r2SCAN with HSE06's shift run on a-SiO2-Al2O3-B2O3 (21.6 mol% Al2O3 and 13.5 mol% B2O3, balance SiO2) (remark: a learned potential made the glass) finished: calculated Tauc gap = 6.97 eV, refractive index at 633 nm = 1.496
r2SCAN with HSE06's shift run on a-Bi2O3-PbO (46.2 mol% PbO, balance Bi2O3) (remark: a learned potential made the glass) finished: calculated Tauc gap = 2.87 eV, refractive index at 633 nm = 2.301
r2SCAN with HSE06's shift run on a-Ta2O5-Bi2O3-PbO (33.3 mol% PbO and 25 mol% Bi2O3, balance Ta2O5) (remark: a learned potential made the glass) finished: calculated Tauc gap = 3.71 eV, refractive index at 633 nm = 2.198
r2SCAN with HSE06's shift run on a-ZnO-GeO2-WO3 (26 mol% GeO2 and 20 mol% WO3, balance ZnO) (remark: a learned potential made the glass) finished: calculated Tauc gap = 4.01 eV, refractive index at 633 nm = 1.921
r2SCAN with HSE06's shift run on a-Si0.75Zr0.25O1.33N0.44 (remark: a learned potential made the glass) finished: calculated Tauc gap = 4.20 eV, refractive index at 633 nm = 1.786
r2SCAN with HSE06's shift run on amorphous PbO-doped TeO2 (10 mol% PbO) (remark: a learned potential made the glass) finished: calculated Tauc gap = 3.56 eV, refractive index at 633 nm = 2.217
r2SCAN with HSE06's shift run on a-Si0.67Al0.33O0.73N0.73 (remark: a learned potential made the glass) finished: calculated Tauc gap = 5.15 eV, refractive index at 633 nm = 1.816
r2SCAN with HSE06's shift run on a-SiO2-K2O-MgO (17.6 mol% K2O and 12.9 mol% MgO, balance SiO2) (remark: a learned potential made the glass) finished: calculated Tauc gap = 5.77 eV, refractive index at 633 nm = 1.496